First-principles data

With r²SCAN, we obtain for Au at the Cu Σ3 (112)[1-10] symmetric tilt GB (fcc) (most favorable segregation site, 1 solute per 0.63 nm²) a shortest Au-Cu distance from the solute of 2.59 Å, a Bader charge of the Au solute of -0.57 e and a Voronoi volume of the Au solute of 12.9 Å³.